Calculated properties

| Crystal | Symmetry | Case | Theory | Mean transverse strain [%] |
|---|---|---|---|---|
| chalcopyrite MgSiP2 | - | uniaxial strain ∥ [110]: +2% | r²SCAN | -0.767 |
| CdHg5S4Te2 | P3m1 | uniaxial strain ∥ [11-20]: +1% | r²SCAN | -0.382 |
| TiPd2 | I4/mmm | -1% uniaxial strain along [001] | r²SCAN | 0.371 |
| Cd3Zn3S2Se4 | P3m1 | +1.6% uniaxial strain along [1-100] | HSE | -0.498 |
| 9R-BaRuO3 | R-3m | -1.2% uniaxial strain along [11-20] | r²SCAN | 0.352 |
| HfCuSn | P63mc | +2% uniaxial strain along [1-100] | r²SCAN | -0.613 |
| InAl2PAs2 | P3m1 | uniaxial strain ∥ [0001]: -1% | r²SCAN | 0.217 |
| wurtzite CdSe | P63mc | -2.25% uniaxial strain along [11-20] | r²SCAN | 0.795 |
| Ti4ZnInN2 | P-6m2 | uniaxial strain ∥ [1-100]: -3% | r²SCAN | 0.671 |
| CdI2-type SiS2 | P-3m1 | uniaxial strain ∥ [11-20]: -1% | HSE06+D3 | 0.159 |
| In2BP3 | I-4m2 | uniaxial strain ∥ [001]: -1.5% | r²SCAN | 0.540 |
| NiAs-type NbS | P6_3/mmc | uniaxial strain ∥ [1-100]: +2% | r²SCAN | -0.621 |
| In3SbSe2 | I4/mmm | uniaxial strain ∥ [110]: +1.6% | GGA-PBEsol | -0.328 |
| ordered AlP0.5Sb0.5 | P3m1 | uniaxial strain ∥ [11-20]: +3% | r²SCAN | -0.711 |
| CsZnTlF4 | I4mm | uniaxial strain ∥ [001]: +3% | r²SCAN | -0.550 |
| hexagonal close-packed Ru | - | uniaxial strain ∥ [1-100]: +2% | r²SCAN | -0.442 |
| delafossite AgInO2 | - | uniaxial strain ∥ [1-100]: -2.4% | HSE | 0.625 |
| GaSb | R-3m | +2% uniaxial strain along [0001] | r²SCAN | -0.358 |
| Cs2NiF5 | P4/mmm | uniaxial strain ∥ [001]: -2.4% | HSE | 0.825 |
| Pb2SnS2Te | P-3m1 | +2.4% uniaxial strain along [0001] | HSE | -0.741 |
| ordered Mg0.2Cd0.8O | I-4 | uniaxial strain ∥ [001]: -2.25% | HSE | 1.015 |
| Li5PS | P4/mmm | +0.8% uniaxial strain along [001] | r²SCAN | -0.192 |
| B3N2As | I-4m2 | +2.25% uniaxial strain along [110] | r²SCAN | -0.387 |
| Zr4CdGa | I422 | uniaxial strain ∥ [110]: -1% | r²SCAN | 0.382 |